Simulation summary

Σ5 (310)[001] symmetric tilt grain boundary in diamond-cubic C / PBEsol (remark: from thin grains and few k-points, so it can be tenths of an eV off) / highest occupied level relative to the bulk valence band maximum -0.36 eV / lowest empty level relative to the bulk conduction band minimum -0.40 eV
Σ27 (115)[1-10] symmetric tilt grain boundary in rock-salt MgO / r2SCAN (remark: from thin grains and few k-points, so it can be tenths of an eV off; the two grains' band edges are offset, which narrows the gap) / highest occupied level relative to the bulk valence band maximum 0.02 eV / lowest empty level relative to the bulk conduction band minimum -1.64 eV